Simulation summary

According to r2SCAN+U, monoclinic V(PO$_4$)F (vanadium fluorophosphate) [C2/c] has an electrons per atom (filled shells, F 2p) of 5.6 and a band centre from the valence band top (filled shells, F 2p) of -4.50 eV.

At the r2SCAN+rVV10 level, the 121Sb Mössbauer spectrum of Sr11Cd6Sb12 [C2/m] shows a mean isomer shift against InSb of 0.90 mm/s.